| compound | theory | remark | log10 of the upper limit to the high-pressure-limit rate constant (s⁻¹) at 200 °C | log10 of the upper limit to the high-pressure-limit rate constant (s⁻¹) at 300 °C | log10 of the upper limit to the high-pressure-limit rate constant (s⁻¹) at 400 °C |
|---|---|---|---|---|---|
| the gas-phase reaction Ir(allyl)(C2H4)2 → Ir(allyl)(C2H4) + C2H4 | a collision-limit estimate on ωB97M(2)//PBE0-D3(BJ) | not checked against measurements | 0.6 | 3.7 | 5.9 |
| gas-phase reaction TeCl(OMe) → TeCl + OMe | a collision-limit estimate on ωB97M(2)//PBE0-D3(BJ) | not checked against measurements; spin-orbit coupling is treated only roughly | -7.4 | -3.1 | 0.0 |